Calculated properties

We ran HSE06 on LiNbO3-type LiTaO₃ and found that its calculated min. direct gap is 5.44 eV, its density ρ is 7.46 g/cm3 and its formation energy with respect to competing phases is -38 meV/atom. When it is measured, the smallest direct gap is 4.9 eV (298 K) and the density is 7.45 g/cm³ (trigonal, single crystal, 298 K).